{"formula": "In₆IrO₁₂ (indium iridium oxide)", "sg": "#148", "case": "O vacancy diffusion, ion charge: -2, path: the easiest", "xc": "HSE06 on a learned potential's paths", "E_mig [eV]": 1.02}
{"formula": "Ge", "case": "H hopping between interstitial positions, q=+1", "xc": "r²SCAN", "E_mig for diffusion in three dimensions [eV]": 0.59}